crystal, case, functional, remark, quadrupole coupling C_Q of ¹⁷O [MHz]
low-density a-InGaZnO4 (ρ = 5.24 g/cm³), "O atom (bonded to 2 In and 1 Zn at 1.91 to 2.05 Å), no defects, quench #8", LAK on r2SCAN geometries, such values missed their lab check; a learned potential made the glass, 5.25